LaScO2 (No. 166), at 12 GPa by DFT (PBEsol) -> volume 17.3 Å³ per atom
Cs3Rb2LiSb2 (No. 166) by rev-vdW-DF2 -> volume 44.3 Å³ per atom
Co2RuSi2 (I4/mmm) by DFT (PBEsol) -> volume 12.0 Å³ per atom
Mg4NbS5 (No. 87) by hybrid DFT (HSE06) -> volume 17.1 Å³ per atom
Sc2Ti3Ir (No. 166) by HISS -> volume 18.9 Å³ per atom
NbMoSSe3 (P3m1) by HSE06+D3(BJ) -> volume 19.0 Å³ per atom
Ti3Mo2Si2C7 (No. 160), -2.25% biaxial strain in the (0001) plane by r²SCAN+rVV10 -> volume 11.8 Å³ per atom
Hg6S5Se (No. 21) by DFT (r2SCAN) -> volume 26.6 Å³ per atom
MnCo (No. 51), +0.5% biaxial strain in the (001) plane by optB88-vdW -> volume 10.4 Å³ per atom
ZnCd3SeTe3 (No. 25) by MS-PBEl -> volume 32.1 Å³ per atom
HfNi2P2 (I4/mmm) by HSEsol -> volume 12.4 Å³ per atom
GaAl4P5 (No. 82), +1% biaxial strain in the (110) plane by DFT (PBEsol) -> volume 20.6 Å³ per atom
Sn3Ge4 (No. 166) by PET-OMAD-S (machine-learned potential) -> volume 27.7 Å³ per atom
ZrNi2P2 (No. 139), +1% biaxial strain in the (100) plane by hybrid DFT (HSE06) -> volume 12.9 Å³ per atom
Mg3Sc4Ta (No. 123) by PET-OMat-S (machine-learned potential) -> volume 22.7 Å³ per atom
Sc4O4I3Br (No. 8) by HSE06+D3(BJ) -> volume 20.7 Å³ per atom
In4AlSb5 (No. 44) by DFT (r2SCAN) -> volume 33.9 Å³ per atom
InGaS2 (No. 31) by DFT (PBEsol) (remark: doubtful: it relaxed to a cell whose proportions differ from the given one's by over 8%) -> volume 21.2 Å³ per atom
RuAl2 (No. 70) by DFT (PBEsol) -> volume 13.7 Å³ per atom
SrCo3Ga2 (No. 191) by PET-OMat-S (machine-learned potential) -> volume 15.8 Å³ per atom
Na3HgF6 (No. 146), at 4 GPa by HSE12s -> volume 13.3 Å³ per atom
PS2 (C2/m) by rVV10 -> volume 20.2 Å³ per atom
InAlO3 (No. 160), at 3 GPa by DFT (LDA) -> volume 10.5 Å³ per atom
Sc4NO3 (No. 221) by optB86b-vdW -> volume 11.0 Å³ per atom